Computed values

crystal & space group & system & functional & remark & result \\
\hline
monoclinic ZrO2 & P21/c & C on O's site next to interstitial F & HSE & C_O–F_i(+4) can rearrange into a lower defect; C_O–F_i can rearrange into a lower defect & total magnetisation (charge state +4) 1 μ_B \\
Li4GeO4 & Cmcm, no. 63 & nitrogen replacing oxygen (NO), Wyckoff site 8f, x = 0, y = 0.2, z = 0.51 & r²SCAN with HSE06 band edges & - & number of unpaired spins in charge state +1 2; number of unpaired spins in charge state 0 1; number of unpaired spins in charge state -1 0.00 \\